DFT results

r²SCAN with HSE06 band edges predicts that the SiGe (110)/ReSi interface has an n-type Schottky barrier of 0.765 eV and a p-type Schottky barrier of 0.269 eV.

r²SCAN+rVV10 with HSE06 band edges predicts that polar orthorhombic hafnia-type HfO₂ (210) with a Co (0001) overlayer has an n-type Schottky barrier of 2.64 eV.

r²SCAN+rVV10 with HSE06 band edges predicts that MgBe₂N₂ (0001) covered by TiAl (101), fit 3 (remark: this method failed a lab check: a barrier's change between two metals on one substrate) has an n-type Schottky barrier of 3.03 eV and a p-type Schottky barrier of 2.40 eV.

r²SCAN with hybrid band edges predicts that the LaNbO₄/GaN interface (remark: a learned potential made the glass; this method failed a lab check: barrier for electrons) has an electron barrier height of 1.34 eV.

r²SCAN+rVV10 with HSE06 band edges predicts that ZnGeAs₂ (101) covered by Ag (110), fit 2 (remark: this method failed a lab check: a barrier's change between two metals on one substrate) has an n-type Schottky barrier of 0.721 eV and a p-type Schottky barrier of 0.300 eV.

r²SCAN+rVV10 with HSE06 band edges predicts that Ag₂O (110) covered by Nb₄O₅ (100) (remark: this method failed a lab check: a barrier's change between two metals on one substrate) has an n-type Schottky barrier of -0.0234 eV and a p-type Schottky barrier of 1.05 eV.

r²SCAN+rVV10 with HSE06 band edges predicts that BaAgP (101̄0) covered by AuZn (100), fit 2 (remark: this method failed a lab check: a barrier's change between two metals on one substrate) has an n-type Schottky barrier of 0.461 eV and a p-type Schottky barrier of 0.274 eV.

r²SCAN+rVV10 with HSE06 band edges predicts that I4/m Ti4O5(100) on P-3m1 BaMg2P2(10-11) (remark: this method failed a lab check: a barrier's change between two metals on one substrate) has an n-type Schottky barrier of 0.00791 eV and a p-type Schottky barrier of 1.75 eV.

r²SCAN+rVV10 with HSE06 band edges predicts that P4/mmm MnPd(101) on P42/m La2Pd2O5(110) (remark: this method failed a lab check: a barrier's change between two metals on one substrate) has an n-type Schottky barrier of 0.720 eV and a p-type Schottky barrier of 2.14 eV.

r²SCAN+rVV10 with HSE06 band edges gives Fm-3m TiN(100) on I4/mmm Cs2HgO2(001) (remark: this method failed a lab check: a barrier's change between two metals on one substrate) an n-type Schottky barrier of 2.72 eV and a p-type Schottky barrier of 0.689 eV.

r²SCAN+rVV10 with HSE06 band edges gives BPO₄ (100) covered by MoP (101̄0), fit 2 (remark: this method failed a lab check: a barrier's change between two metals on one substrate) an n-type Schottky barrier of 3.32 eV and a p-type Schottky barrier of 6.32 eV.

r²SCAN+rVV10 with HSE06 band edges gives Cu₃AsS₄ (110) covered by Zr (101̄0) (remark: this method failed a lab check: a barrier's change between two metals on one substrate) an n-type Schottky barrier of 0.378 eV and a p-type Schottky barrier of 0.591 eV.

r²SCAN with HSE06 band edges gives the InAlP₂ (110)/Li interface (remark: this method failed a lab check: a barrier's change between two contacts on one III–V crystal; this method failed a lab check: a barrier's change between two nitrides or other such compounds on Si or Ge) an n-type Schottky barrier of 0.104 eV and a p-type Schottky barrier of 2.13 eV.

r²SCAN with HSE06 band edges gives SrGe on Ge(110) an n-type Schottky barrier of 0.552 eV and a p-type Schottky barrier of 0.101 eV.

r²SCAN+rVV10 with HSE06 band edges gives BaZrO₃ (100) covered by Ni₃Se₂ (101̄1) (remark: this method failed a lab check: a barrier's change between two metals on one substrate) an n-type Schottky barrier of 1.60 eV and a p-type Schottky barrier of 3.08 eV.

r²SCAN+rVV10 with HSE06 band edges predicts that α-cristobalite-type SiO₂ (001) with a Rh (001) overlayer has an n-type Schottky barrier of 3.81 eV.